DFT results

Within PBEsol, V2MoO8 in Cmm2 (+2% biaxial strain in the (001) plane) (remark: without LO-TO splitting) is found to have a highest zone-center phonon frequency of 936 cm-1.
ordered Hf0.5Ti0.5SeTe in #164 (+1.5% uniaxial deformation along [11-20]) was studied in HSE06+D3(BJ) (remark: without LO-TO splitting), where its highest zone-center phonon frequency equals 305 cm-1.
Ru4NbSc in #216 (with the lattice vectors of ScNbCo4) was studied in PET-OMat-S (machine-learned potential) (remark: without LO-TO splitting), where its highest zone-center phonon frequency equals 475 cm-1.
Within r²SCAN, RuPdF6 in #148 (-1% (0001) biaxial strain) (remark: without LO-TO splitting) is found to have a highest zone-center phonon frequency of 580 cm-1.
Within PET-OMat-S (machine-learned potential), ordered Rb2S0.5Se0.5 in #123 (remark: without LO-TO splitting) is found to have a highest zone-center phonon frequency of 148 cm-1.
Al2InB2N5 in #44 (-3% uniaxial deformation along [001]) was studied in r²SCAN (remark: without LO-TO splitting), where its highest zone-center phonon frequency equals 958 cm-1.
Within r2SCAN+rVV10, InSbGeTe4 in #160 (-1% (0001) biaxial strain) (remark: without LO-TO splitting) is found to have a highest zone-center phonon frequency of 177 cm-1.
In5BAs2Sb4 in #156 was studied in PET-OMat-S (machine-learned potential) (remark: without LO-TO splitting), where its highest zone-center phonon frequency equals 561 cm-1.
TlLiCs2Cl6 in #225 was studied in r²SCAN (remark: without LO-TO splitting), where its highest zone-center phonon frequency equals 264 cm-1.
Within PET-OMat-S (machine-learned potential), ordered In0.75Al0.25Sb0.25As0.75 in #38 (remark: without LO-TO splitting) is found to have a highest zone-center phonon frequency of 320 cm-1.
Within PBEsol, K2Li4LaAcAs4 in C2/m (+1% biaxial strain in the (001) plane, other dimensions held) (remark: without LO-TO splitting) is found to have a highest zone-center phonon frequency of 383 cm-1.
Within PET-OMAD-S (machine-learned potential), Mg4SnS3Se2 in Imm2 (remark: without LO-TO splitting) is found to have a highest zone-center phonon frequency of 310 cm-1.